First-principles data

Compound; Space group; Case; Method; Remark; Result
inverse Heusler Mn2NiGa; F-43m, No. 216; -; HSEsol; -; calculated band gap 0.00 eV
CoPd5GeSi2; Amm2, No. 38; -; DFT (PBEsol); -; "electronic density of states near the Fermi level (within about 0.2 eV) 0.457 states/eV per atom; VRH shear modulus G 47.23 GPa; Hill Young's modulus EH 130.9 GPa; VRH Poisson's ratio 0.386; longitudinal sound speed in the polycrystalline material 5.122 km s⁻¹; transverse sound velocity vt of the polycrystalline aggregate 2.207 km s⁻¹"
ordered HgS0.25Se0.25Te0.5; Amm2, No. 38; -; Stillinger-Weber (force field); -; volume per atom 29.9 Å³/atom
ordered Ge0.7Si0.3; R3m, No. 160; -; PET-OMAD-S (machine-learned potential); -; formation energy 0.01 eV atom⁻¹
ordered GaP0.8Sb0.2; R3m, No. 160; at 3 GPa; SG4; -; volume per atom 20.7 Å³/atom
ordered In0.5Ga0.5Te; P3m1, No. 156; -1.2% biaxial strain in the (0001) plane; r2SCAN+D3(BJ); without LO-TO splitting; highest-frequency Γ mode without LO–TO splitting 252 cm^-1
CdHgZn5Se7; R3m, No. 160; -; hybrid DFT (HSE06); -; formation energy -0.76 eV atom⁻¹
Ti3TaGa2C2; P3m1; -; DFT (r2SCAN); -; volume per atom 13.7 Å³/atom
NbVF6; I4/mmm, No. 139; -; BLYP; -; net magnetization 0.00 μB/atom
Sr2CaMg6N6; P-31m, No. 162; -; LMBJ; -; harmonic mean of the directional hole effective masses 0.727 mₑ
CaAg2GeS4; I222, No. 23; -; r2SCAN+D3(BJ); doubtful; "⟨ε∞⟩ 6.492; long-wavelength index of refraction (isotropic average) 2.548"
KAlTe2; I-42d; -; DFT (r2SCAN); -; static εr 10.1
ordered HgS0.8Te0.2; R3m, No. 160; -; DFT (r2SCAN); -; frequency of the lowest Γ-point optical mode (negative values denote imaginary frequencies) 12.27 cm^-1
MgZr; P4/nmm; -; EAM (force field); doubtful: it relaxed to a cell whose proportions differ from the given one's by over 8%; volume per atom 22.2 Å³/atom
PbGe3O8; P2/m, No. 10; -; DFT (PBEsol); -; electron effective mass m* 0.22 mₑ
Sb4Se3; R-3m, No. 166; -; rVV10; -; volume per atom 29.7 Å³/atom
TiTaMo2O6; R3, No. 146; -; WC; -; electronic density of states near the Fermi level (within about 0.2 eV) 0.724 states/eV per atom
InGaAlAs3; C222_1, No. 20; -; DFT (r2SCAN); -; volume per atom 24.5 Å³/atom
PdNi2InSb; P3m1, No. 156; at 10 GPa; mBEEF; -; volume per atom 15.1 Å³/atom
Mg3BeN2O; P4/mmm, No. 123; -; DFT (PBEsol); -; volume per atom 10.2 Å³/atom
CdHgZn2S4; Cm; +0.75% uniaxial strain along [010]; DFT (r2SCAN); without LO-TO splitting; highest-frequency Γ mode without LO–TO splitting 316 cm^-1
YCuSTe; R-3m, No. 166; -; BEEF-vdW; without LO-TO splitting; highest-frequency Γ mode without LO–TO splitting 285 cm^-1
YInSc2Ga2N6; Cm, No. 8; -; DFT (PBEsol); -; calculated band gap 1.60 eV
Li3ReO4; I-42m, No. 121; at 5 GPa; hybrid DFT (HSE06); -; "lattice constant a 4.967 angstrom; unit-cell edge length c 6.525 angstrom; crystallographic density Dx 5.591 g/cm3; mean nearest-neighbour distance 1.874 angstrom; minimum distance from Li to its nearest neighbors 1.935 angstrom; distance from lithium to the furthest atom in its first coordination sphere 2.018 angstrom"